1. (100) face of bare copper, ordered monolayer of the sulfonic acid C12H26O3S (R-SO3H → RSO3* + ½ H2, R = dodecyl), molecular coverage 4.51 nm⁻², 2 per periodic cell: rev-vdW-DF2 (remark: this kind of calculation missed its lab check; such tilts were far too large) mean θ_tilt (tail axis to surface normal) 34.5 deg
2. clean α-Al2O3(0001) surface, ordered monolayer of the phosphonic acid C6H7O3P (R-PO(OH)2 → RPO3H* + H*, R = phenyl, H* on a surface anion), molecular coverage 5.11 nm⁻², 2 per periodic cell: rev-vdW-DF2 (remark: this kind of calculation missed its lab check; such tilts were far too large; protons moved, so the layer isn't quite the equation's product; includes a rearrangement of the surface) mean θ_tilt (tail axis to surface normal) 4.5 deg
3. clean TiN(100) surface, ordered monolayer of the phosphonic acid C12H11O3P (R-PO(OH)2 → RPO3H* + ½ H2, R = biphenyl-4-yl), molecular coverage 4.48 nm⁻², 2 per periodic cell: rev-vdW-DF2 (remark: this kind of calculation missed its lab check; such tilts were far too large) mean θ_tilt (tail axis to surface normal) 29 deg
4. (110) face of bare molybdenum, ordered monolayer of the phosphonic acid C12H27O3P (R-PO(OH)2 → RPO3* + H2, R = dodecyl), molecular coverage 4.09 nm⁻², 2 per periodic cell: rev-vdW-DF2 (remark: this kind of calculation missed its lab check; such tilts were far too large) mean θ_tilt (tail axis to surface normal) 44.5 deg
5. pristine anatase TiO2(101), ordered monolayer of the carboxylic acid C12H24O2 (R-COOH → RCOO* + H*, R = undecyl, H* on a surface anion), molecular coverage 5.17 nm⁻², 2 per periodic cell: rev-vdW-DF2 (remark: this kind of calculation missed its lab check; such tilts were far too large) mean θ_tilt (tail axis to surface normal) 31 deg
6. bare m-HfO2(001) surface, ordered monolayer of the carboxylic acid C11H5F17O2 (R-COOH → RCOO* + H*, R = 1H,1H,2H,2H-perfluorodecyl, H* on a surface anion), molecular coverage 2.53 nm⁻², 2 per periodic cell: rev-vdW-DF2 (remark: this kind of calculation missed its lab check; such tilts were far too large; includes a rearrangement of the surface) mean θ_tilt (tail axis to surface normal) 47.5 deg